| Crystal | Symmetry | Case | experiment | Theory | Result |
|---|---|---|---|---|---|
| 2H-SnS2 | P-3m1 | sheet, 2 layers | SnS2 (P-3m1): ionisation energy = 6.44 eV (single crystal, 300 K, slight surface contamination, possible band bending, XPS) | r²SCAN+D3(BJ) | E_vac − E_VBM 7.03 eV |
| ScIn3N4 | Pm | - | - | DFT-HSE06 | calculated widest gap in the density of states around EF 1.688 eV; calculated HOMO-LUMO energy gap ΔEHL 1.688 eV |
| (100) MoW2Si6 surface | C2/m, #12 | film thickness 5.9 Å | - | DFT-PBE | work function φ 4.90 eV |
| PdAs2 | Pa-3 | (001) surface, 9.0 Å film | - | DFT-r2SCAN | ⟨dNN⟩ 2.445 Å; geometric slab thickness excluding atomic radii 7.184 Å; minimum distance between any two atoms 2.426 Å |